First-principles data

F on O's site in amorphous In-Ga-Zn oxide (In:Ga:Zn = 1:3:6) by HSE06 (relaxed in HSE06) (remark: a learned potential made the glass; not checked against measurements) => standard deviation over sites of the reaction energy of filling the O vacancy (from ½F2, charge 0 when empty and +1 when filled, Fermi level at the conduction band minimum) 0.37 eV